First-principles data

With rev-vdW-DF2, we obtain for atomic hydrogen adsorbed on Al-terminated RuAl(100) (remark: this method missed its lab check) a formation energy referenced to gas-phase H$_{2}$ of -0.19 eV.
Calculations on an O atom (in CHO2; bonded to C, and to Ru of the surface) of reacted HCOOH (split into CHO2 (on Ru) and H (on Ru)) on adsorbate-free Ru(0001) (at a coverage of 0.99/nm²) with PBEsol ΔSCF on r²SCAN+rVV10 geometries (remark: not checked against measurements; other products may be lower) yield a chemical shift of the oxygen 1s binding energy relative to oxygen bonded to carbon in HCOOH vapour, corrected by adding the work function of the adsorbate-free surface of -2.59 eV.
With PW6B95-D3(BJ)//ωB97X-D3(BJ), we obtain for the gas-phase ligand exchange SiHCl3 + AlCl3 → SiCl4 + AlHCl2 (remark: not checked against measurements) a ΔH‡(298 K) relative to separated reactants on the singlet surface of 74.0 kJ/mol.
Calculations on a reaction intermediate (MoOCl$_{3}$ + SiH$_{2}$ → MoO(SiH$_{2}$Cl)Cl$_{2}$, insertion, gas phase) (doublet, with both the old and the new bonds) with ωB97X-D3(BJ) yield a S − S(separated reactants) at 298 K and 1 bar of -164.0 J/(mol K), an overall charge on the first reactant's atoms by Hirshfeld (stockholder) partitioning of -0.16 e and a net spin population on the first reactant fragment of 0.98.
Calculations on lutetium-doped wurtzite GaN (25% of cation sites) (fully relaxed Ga$_{36}$Lu$_{12}$N$_{48}$ supercell, one special quasi-random structure) with r²SCAN+rVV10 yield an average Bader charge per Ga atom of 1.64 e, an average Bader charge per Lu atom of 1.95 e and an average Bader charge per N atom of -1.72 e.
With r²SCAN, we obtain for Mg on Hf's site next to N on O's site in HfZrO4 (space group Pc) (polar orthorhombic phase, Hf and Zr in alternate (001) planes, charge -1, on the O site with 2 Hf at 2.04 to 2.14 Å and 1 Zr at 2.17 Å) a Bader charge on a single O atom at 3.0 Å from the defect centre of -1.32 e, a q$_{Bader}$(O) for one atom 3.1 Å from the defect center (lower of 2 distinct values at this distance) of -1.37 e, an O QTAIM charge (single atom, 3.1 Å from the defect centre, higher-valued of 2 site types there) of -1.30 e, a Bader charge on a single Zr atom at 3.2 Å from the defect centre of 2.65 e, a Bader charge on a single O atom at 3.4 Å from the defect centre of -1.33 e and a Bader charge on a single O atom at 3.7 Å from the defect centre of -1.33 e.
With DD-PBE0 on HSE06 geometries, we obtain for interstitial N in wurtzite GaN (space group P63mc) (charge +1, spin 1, about Cs symmetry, nucleus: Ga with 4 N at 1.90 to 1.96 Å, 1.96 Å from the atom with the most spin, mean of 3 alike) a C$_{Q}$(⁶⁹Ga) of 46.2 MHz and a Voronoi spin population of the atom of 0.034 electrons.
Calculations on a Ga atom (bonded to 5 O at 1.87 to 2.03 Å) in amorphous In-Ga-Zn-O (In:Ga:Zn = 1:3:2) (defect-free, melt-quenched sample 1) with r²SCAN with semicore states (remark: such values missed their lab check; a learned potential made the glass) yield a ⁷¹Ga C_Q of -11.8 MHz.
Calculations on W occupying a single Si vacancy 1.4 Å below the MnP-type RhSi(011) surface with Si termination (lattice parameters b < a < c) with RPBE on rescaled rev-vdW-DF2 geometries (remark: the same calculation in rev-vdW-DF2 missed its lab check on pure metals; a whole plane shifted sideways, so it may depend on the slab's size) yield a W_Si defect formation energy with chemical potentials from solid W and solid Si of 3.14 eV.
Calculations on N on O's site in amorphous InGaZnO4 (at an O site originally bonded to Ga at 1.86 Å, Zn at 1.97 Å, In at 2.21 Å) with HSE06 (remark: a learned potential made the glass; not checked against measurements, and a related check on crystals missed; a single hole may be bound too weakly; one site in one model) yield an E$_{CBM}$ - E(0/+) of 0.44 eV, an E$_{CBM}$ - E(-/0) of 0.97 eV, an E(0/+) - E$_{VBM}$ of 2.21 eV and an E(-/0) - E$_{VBM}$ of 1.68 eV.
Calculations on the reaction cyclo[CH2CH2CH2CH2CH]* → cyclo[CH2CH2CH2CHCH]* + H* on Si-terminated ZrSi2(021) (axes c < a < b) with r²SCAN+rVV10//rev-vdW-DF2 (remark: the same calculation in rev-vdW-DF2 missed its lab check) yield an E$_{a}$ from the adsorbed reactant of 1.53 eV.
With r²SCAN, we obtain for S on an interfacial Si site (coincidence interface, Si-terminated CoSi$_{2}$(111) / β-Si$_{3}$N$_{4}$(0001)) (area per solute 0.49 nm², supercell with 4:1 surface cells, rotation angle 0°, in-plane strains in Si$_{3}$N$_{4}$ of -1.2% and -1.2%) (remark: not checked against measurements; an idealized interface, with no sites tried inside the Si3N4) a lowest segregation energy, referenced to a substitutional site in bulk CoSi$_{2}$ (negative values favour segregation) of -0.06 eV.
With binary-encounter-Bethe (BEB) theory on Hartree-Fock orbitals with an ωB97M-V threshold, we obtain for gaseous W(CO)4(N2) (name: tetracarbonyl(dinitrogen)tungsten) (remark: not checked against measurements; its ionization threshold is unsure; Hartree-Fock's electronic state may differ from DFT's) a total electron ionization cross section at 50 eV of 16.7 Å², a total electron ionization cross section at 70 eV of 18.4 Å², a total electron ionization cross section at 100 eV of 18.5 Å², a total electron ionization cross section at 200 eV of 15.6 Å², a total electron ionization cross section at 500 eV of 9.59 Å² and a total electron ionization cross section at 1000 eV of 5.94 Å².
Calculations on a suspended (001)-oriented film, 1.17 nm in thickness, of AsTa (space group I4$_{1}$md, No. 109) (asymmetrically terminated, 8 atomic layers with Ta topmost, temperature 300 K, transport axis: in-plane <100> with the smaller conductance, atomic-sphere-projected) with r²SCAN (remark: a lower magnetic state may have been missed; magnetic here, unlike the bulk, perhaps spuriously) yield a fraction of the ballistic conductance carried by layer 7 from the top (Ta) of 11.7 % and a fraction of the ballistic conductance carried by layer 8 from the top (As) of 12.3 %.
With CCSD(T)//ωB97X-D3(BJ), we obtain for the ionizing collision of an electron with a free CF₃OCHF₂ molecule producing CHF₂OCF₂ + F⁺ + 2e (parent molecule: difluoromethyl trifluoromethyl ether) a thermochemical threshold at 0 K of 22.77 eV.
Calculations on Ruddlesden-Popper Ca2HfO4 ((001) film at -2% biaxial strain, space group Pbca) with HSE06 on r²SCAN+rVV10 geometries (remark: not checked against measurements) yield a calculated band gap of 6.2 eV.
With r²SCAN, we obtain for a Ga atom (bonded to 4 O; 3.11 Å from the defect) at interstitial H (charge +1; as a hydroxyl; nearest metals In at 2.6 Å, In at 2.8 Å, In at 2.9 Å, In at 3.0 Å and Ga at 3.1 Å) in amorphous In-Ga-Zn-O (In:Ga:Zn = 2:2:1) (remark: such values missed their lab check; a learned potential made the glass; the sign means little, as η is near 1) a ⁷¹Ga C_Q of -10.4 MHz and a η$_{Q}$ of 0.99.
With CCSD(T)//ωB97X-D3(BJ), we obtain for the gas-phase dissociative ionization e⁻ + SiH3(OSiMe3) → SiH2(OSiMe3) + H⁺ + 2 e⁻ (remark: not checked against measurements) a thermochemical threshold at 0 K of 17.55 eV.
With harmonic transition-state theory on optB88-vdW//rev-vdW-DF2, we obtain for the bond-breaking step that turns adsorbed AlCl₃I into adsorbed AlCl₃ plus iodine adatom on Al/Sc-terminated Al₃Sc(111) (remark: the same calculation in rev-vdW-DF2 missed its lab check on barriers) a log10 of the rate constant of the forward reaction in s⁻¹ at 200 °C of 10.1, a log10 of the rate constant of the forward reaction in s⁻¹ at 300 °C of 10.5, a log10 of the rate constant of the forward reaction in s⁻¹ at 400 °C of 10.8 and a log10 of the site-normalized backward rate constant in s⁻¹ at unit coverages, 300 °C of 4.7.
With r²SCAN+rVV10//rev-vdW-DF2, we obtain for Al(CH$_{3}$)$_{2}$Cl adsorbed on the Al/Ir-terminated IrAl(110) surface (remark: the same calculation in rev-vdW-DF2 missed its lab check on binding energies) a free energy of adsorption with harmonic vibrational contributions at 200 °C and 10 Pa of -0.76 eV, a free energy of adsorption with harmonic vibrational contributions at 300 °C and 10 Pa of -0.47 eV and a free energy of adsorption with harmonic vibrational contributions at 400 °C and 10 Pa of -0.19 eV.
Calculations on polar Pca2₁ HfO$_{2}$ containing Yb on 12.5% of cation sites together with compensating O-site vacancies on 3.12% of O sites (stress-free, single Hf$_{28}$Yb$_{4}$O$_{62}$ special quasirandom structure, lowest-barrier path found without constraints for polarization reversal in 32 formula units) with r²SCAN+rVV10 (remark: 4f levels left out) yield a volume per cation at the transition state of 33.61 Å3 and a calculated band gap (at the transition state) of 4.5 eV.
With transition-state theory on HSE06-D3(BJ)//r²SCAN+rVV10, we obtain for the etch step (*N)SiF3 + HF(g) + HF(g) → *NH + HF(g) + SiF4(g) (HF breaking the last Si-N back bond, with a second HF as the proton's relay; once the site has reacted with 2 HF) on β-Si$_{3}$N$_{4}$(0001) (OH: 6.0 nm⁻², NH: 6.0 nm⁻²) (1.50 nm² slab model) (remark: r2SCAN+rVV10 missed its lab check on barriers; the surface is metastable, as it has a lower form) a log base 10 of the per-second reaction rate constant of the adsorbed species at 25 °C of -14.7, a log base 10 of the per-second reaction rate constant of the adsorbed species at 250 °C of -3.4 and a log base 10 of the per-second reaction rate constant of the adsorbed species at 600 °C of 2.6.
With r²SCAN, we obtain for Sc$_{\mathrm{Zn}}$ in OZn (defect charge of +1) (remark: such values missed their lab check, which had only other elements) a mean initial-state Zn 2p binding energy shift of 3 atoms at 3.2 Å from the defect centre, relative to the pristine crystal of 0.54 eV and a mean initial-state Zn 2p binding energy shift of 7 atoms at 3.3 Å from the defect centre, relative to the pristine crystal of 0.53 eV.
Calculations on SiCl$_{3}$F(ads) → SiCl$_{2}$F(ads) + Cl(ads) on Si-terminated TaSi$_{2}$(10$\bar{1}$2) with harmonic transition-state theory on RPBE//rev-vdW-DF2 (remark: the reactant is unbound in this method, so this means little) yield a log10 of the rate constant of the forward reaction in s⁻¹ at 200 °C of 4.3, a log10 of the rate constant of the forward reaction in s⁻¹ at 300 °C of 5.7 and a log10 of the rate constant of the forward reaction in s⁻¹ at 400 °C of 6.6.
Calculations on a free-standing (-101) film of 10 cation layers cut from monoclinic (P21/c) ZrO2 (bare) with r²SCAN+rVV10 (remark: not checked against measurements; the k-mesh can miss a band edge) yield a depth of the bulk conduction band minimum below the mean vacuum level of the two faces of 2.42 eV.
With rev-vdW-DF2, we obtain for CH2CCHCCH adsorbed on Mo(110) (remark: this method missed its lab check) an adsorption energy ΔE$_{ads}$ (exothermic negative) of -6.00 eV and a reaction energy of formation from gaseous CH$_{4}$ and gaseous H$_{2}$ of 3.36 eV.
Calculations on the gas-phase reaction Si(OMe)4 + NH3 → Si(NH2)(OMe)3 + MeOH with transition-state theory on ωB97M(2)//PBE0-D3(BJ) (remark: not checked against measurements; the barrier from the reactants' complex may be much higher) yield a log10(k$_{obs}$/s⁻¹) under pseudo-first-order conditions, 100 Pa co-reactant, 200 °C of -11.8, a log10(k$_{obs}$/s⁻¹) under pseudo-first-order conditions, 100 Pa co-reactant, 300 °C of -9.3 and a log10(k$_{obs}$/s⁻¹) under pseudo-first-order conditions, 100 Pa co-reactant, 400 °C of -7.5.
With rev-vdW-DF2, we obtain for Co(cyclo[CCHCHCHCH])(CO)2 adsorbed on Al/Co-terminated CoAl(110) a shortest adsorbate-to-substrate Co–Al bond distance of 2.28 Å, a d$_{min}$(Co_ads-Co_surf) of 2.50 Å, a shortest adsorbate-to-substrate C–Co bond distance of 1.85 Å, a shortest adsorbate-to-substrate C–Al bond distance of 2.35 Å, a shortest adsorbate-to-substrate H–Co bond distance of 1.66 Å and a maximum Co–C bond distance in the adsorbate of 2.29 Å.
With r²SCAN, we obtain for F on C's site in 4H-SiC (space group P63mc) (on the quasi-cubic site of C, net spin 0 μB at charge +3 and 1 μB at charge +2, in a metastable form at charge +3) (remark: one charge is never the lowest (negative U); such values missed their lab check) a FWHM at 0 K of the luminescence from electron capture by a centre of charge +3 of 0.27 eV.
Calculations on an isolated neutral C–Bi atom pair (lowest electronic state found, relative to the separated-atom limit) with scalar-relativistic MP2 (remark: not checked against measurements) yield a pair potential V(r) at r = 0.7 Å of 278.1 eV.
Calculations on Cl* + H$_{2}$* → HCl* + H* on IrSi(011) (Si termination, cell axes b < a < c) with harmonic transition-state theory on rev-vdW-DF2 (remark: this method missed its lab check on barriers) yield a log₁₀(k$_{1}$/s⁻¹), forward step, per site with θ = 1 for each adsorbed reactant, T = 200 °C of 0.3, a log₁₀(k$_{1}$/s⁻¹), forward step, per site with θ = 1 for each adsorbed reactant, T = 300 °C of 1.9, a log₁₀(k$_{1}$/s⁻¹), forward step, per site with θ = 1 for each adsorbed reactant, T = 400 °C of 3.0 and a log10 of the site-normalized backward rate constant in s⁻¹ at unit coverages, 300 °C of 10.1.
With DD-PBE0, we obtain for self-trapped holes (a peroxide at charge +2) in amorphous In-Ga-Zn oxide (In:Ga:Zn = 3:2:1) (on atoms within a few Å of an O site at the top of the valence band, originally bonded to Zn at 1.90 Å, Ga at 1.90 Å, Zn at 1.97 Å, In at 2.18 Å, Fermi level at the conduction band minimum, against the perfect film) (remark: a learned potential made the glass; not checked against measurements, and a related check on crystals missed; one site in one model) a defect formation energy E^f[X^q] for q = +2 of 3.78 eV.